PNO [P-4]; DFT-r2SCAN; energy difference ΔE with respect to the I212121 phase: 108.7 meV/atom